DFT-HSE06 predicts that S-substitutional Sb in freestanding ML 1T-HfS2 (remark: not checked against measurements) has a ΔHf for q = 0 with solid Sb and α-S as reservoirs of 3.56 eV.